Calculations on a sheet of BiSbTe$_{3}$ (in-plane strain: +1.5%, biaxial) with WC yield a direction-averaged hole mass m$_{h}$ (harmonic mean) of 0.636 mₑ.
With RPBE+D3, we obtain for tetragonal SrKBr$_{3}$ [P4/mbm] (remark: doubtful) a direction-averaged hole mass m$_{h}$ (harmonic mean) of 1.582 mₑ.
Calculations on HgMg3S3Se [P3m1] with DFT-PBE yield a direction-averaged hole mass m$_{h}$ (harmonic mean) of 0.337 mₑ, a G$_{Hill}$ of 17.25 GPa, a VRH Young's modulus of 46.51 GPa, an elastic tensor component C$_{11}$ of 75.88 GPa and an elastic tensor component C$_{12}$ of 42.74 GPa.
With DFT (LDA), we obtain for Mg2Zn3O5 [R-3m] (at 6 GPa) a direction-averaged hole mass m$_{h}$ (harmonic mean) of 1.202 mₑ.
With DFT (LDA), we obtain for tetragonal Hf$_{3}$SrBa$_{2}$O$_{9}$ [P4/mmm] (remark: doubtful) a direction-averaged hole mass m$_{h}$ (harmonic mean) of 1.182 mₑ.
Calculations on rhombohedral ordered ZnS$_{0.5}$Se$_{0.5}$ [R3m] with DFT-PBE yield a direction-averaged hole mass m$_{h}$ (harmonic mean) of 0.302 mₑ.
Calculations on monoclinic In$_{2}$Ag$_{2}$GeS$_{6}$ [Cc] with r2SCAN+rVV10 yield a direction-averaged hole mass m$_{h}$ (harmonic mean) of 1.001 mₑ.
Calculations on rhombohedral SnSi$_{5}$C$_{6}$ [R3] (-1.6% (0001) biaxial strain) with DFT-PBEsol yield a direction-averaged hole mass m$_{h}$ (harmonic mean) of 0.631 mₑ, an E$_{strained}$ − E$_{unstrained}$ of 10.04 meV atom⁻¹ and an average in-plane stress (tensile positive) of -9.183 GPa.
Calculations on monoclinic Zn$_{2}$CdSeTe$_{2}$ [Cm] (-1.2% (010) biaxial strain) with DFT-r2SCAN yield a direction-averaged hole mass m$_{h}$ (harmonic mean) of 0.242 mₑ, an E$_{strained}$ − E$_{unstrained}$ of 2.416 meV atom⁻¹ and an average in-plane stress (tensile positive) of -1.138 GPa.
Calculations on hexagonal ordered In$_{0.5}$Ga$_{0.5}$Se [P-6m2] with DFT (LDA) (remark: doubtful: the gap is so narrow that the bands may be inverted) yield a direction-averaged hole mass m$_{h}$ (harmonic mean) of 0.087 mₑ.
With DFT-PBE, we obtain for SiGe5N8 [Pm] (+0.8% uniaxial strain along [010]) (remark: doubtful) a direction-averaged hole mass m$_{h}$ (harmonic mean) of 1.698 mₑ.
With LAK, we obtain for trigonal HfSi$_{3}$C$_{4}$ [P3m1] (external pressure of 5 GPa) a direction-averaged hole mass m$_{h}$ (harmonic mean) of 2.414 mₑ.
Calculations on orthorhombic AlGaZnO$_{4}$ [Imma] (+0.5% (001) biaxial strain) with DFT-PBEsol (remark: doubtful) yield a direction-averaged hole mass m$_{h}$ (harmonic mean) of 1.540 mₑ.
Calculations on Ta2O5 [Pmmn] (+1.5% biaxial strain in the (100) plane, other dimensions held) with DFT-PBE yield a direction-averaged hole mass m$_{h}$ (harmonic mean) of 2.430 mₑ, an E$_{strained}$ − E$_{unstrained}$ of 7.670 meV atom⁻¹ and an average in-plane stress (tensile positive) of 5.846 GPa.
With PBEsol+D3(BJ), we obtain for rhombohedral Mg$_{2}$Hg$_{2}$BeTe$_{5}$ [R3m] a direction-averaged hole mass m$_{h}$ (harmonic mean) of 0.200 mₑ.
Calculations on monoclinic InSc$_{4}$YN$_{6}$ [C2/m] (+2.4% (001) biaxial strain) with LAK yield a direction-averaged hole mass m$_{h}$ (harmonic mean) of 0.508 mₑ.